Calculated properties

intermetallic ZrV5 [P2/m, #10]
functional: r²SCAN
density of states within about 0.4 eV of the Fermi energy: 1.592 states/eV per atom
largest normal-mode wavenumber at the simulation cell's Brillouin-zone center: 267.4 cm-1

β-Nb2C [P-31m]
functional: HISS
density of states within about 0.4 eV of the Fermi energy: 0.313 states/eV per atom

intermetallic Sr4IrRu [P4/mmm, #123]
functional: PBEsol
density of states within about 0.4 eV of the Fermi energy: 0.764 states/eV per atom
largest normal-mode wavenumber at the simulation cell's Brillouin-zone center: 159.8 cm-1

titanium zirconium germanide TiZrGe [P4/nmm, #129]
functional: LDA
density of states within about 0.4 eV of the Fermi energy: 0.841 states/eV per atom

La8AgAuAl2 [I4/mmm], +1.5% shear strain between [100] and [001]
functional: r²SCAN
density of states within about 0.4 eV of the Fermi energy: 0.961 states/eV per atom
energy relative to the unstrained structure: 0.560 meV/atom
shear stress: 0.394 GPa

PbSnGe2CSi3 [Pm, #6]
functional: HSE12s
remark: doubtful
density of states within about 0.4 eV of the Fermi energy: 0.219 states/eV per atom

ordered W0.5Mo0.5Ge0.5Si1.5 [P4/mmm, #123]
functional: LDA+SOC
density of states within about 0.4 eV of the Fermi energy: 0.145 states/eV per atom

LaY2Rh3C6 [C2]
functional: r²SCAN
density of states within about 0.4 eV of the Fermi energy: 0.189 states/eV per atom
largest normal-mode wavenumber at the simulation cell's Brillouin-zone center: 1456 cm-1
alloy formation enthalpy from the Amm2 parent compounds YRhC2 and LaRhC2: 17.42 meV/atom

intermetallic MgAgZn4Al6 [C2/m, #12]
functional: LDA
density of states within about 0.4 eV of the Fermi energy: 0.318 states/eV per atom

ZrWSn2S8 [C2/m]
functional: r2SCAN+D3(BJ)-ATM
density of states within about 0.4 eV of the Fermi energy: 0.362 states/eV per atom

ordered YCo2Si0.5Ge0.5As [Amm2, #38]
functional: r2SCAN+rVV10
density of states within about 0.4 eV of the Fermi energy: 0.488 states/eV per atom
spin polarization P close to the Fermi level: 3.73 %
maximum spin magnetic moment on a single atom: 0.827 μ_B
alloy formation enthalpy from the I4mm parent compounds YCo2SiAs and YCo2GeAs: -0.533 meV/atom

intermetallic FePtNi10 [C2/m, #12], [010] axis strained uniaxially by -0.8%
functional: r2SCAN+rVV10
density of states within about 0.4 eV of the Fermi energy: 0.948 states/eV per atom
spin polarization P close to the Fermi level: -69.64 %
maximum spin magnetic moment on a single atom: 3.246 μ_B

In4B3Sb3As4 [R3m]
functional: r²SCAN
density of states within about 0.4 eV of the Fermi energy: 0.228 states/eV per atom

Sc2PSe [C2/m, #12]
functional: SCAN
density of states within about 0.4 eV of the Fermi energy: 0.384 states/eV per atom

intermetallic Sr3CeHg4 [Im-3m, #229]
functional: PBEsol
remark: doubtful
density of states within about 0.4 eV of the Fermi energy: 1.564 states/eV per atom

Fe2Sb2O7 [C2/m]
functional: PBEsol
remark: not the ground state
density of states within about 0.4 eV of the Fermi energy: 0.486 states/eV per atom
spin polarization P close to the Fermi level: -86.88 %
maximum spin magnetic moment on a single atom: 3.562 μ_B